Computed values

VW7 in P4/mmm was studied in HSE12, where its lowest optical phonon at the zone centre (negative if imaginary) equals 131.1 cm⁻¹.

SnGa5Ba5 in P-6m2 was studied in r2SCAN+D3(BJ), where its calculated band gap equals 0.00 eV.

Within r2SCAN+SOC, CrCaH6 in R-3 is found to have a net moment of 0.32 μB per atom.

Within HSE06, Co2ZrSb in P63/mmc is found to have an energy of formation of -0.19 eV per atom.